Simulation summary

At the harmonic transition-state theory on rev-vdW-DF2 level, the dissociation of adsorbed H₂O to adsorbed OH and H on Rh(111) with 1.9 preadsorbed acetylacetonate ligands per nm² (1.57 nm² cell, acac: acetylacetonate) (remark: this method missed its lab check on clean surfaces' barriers) shows a base-10 logarithm of the forward reaction rate constant in s⁻¹ at 200 °C of 4.1, a base-10 logarithm of the forward reaction rate constant in s⁻¹ at 300 °C of 5.7, a base-10 logarithm of the forward reaction rate constant in s⁻¹ at 400 °C of 6.8 and a lg(k_rev/s⁻¹) at 300 °C, site-normalised, unit coverages of 6.9.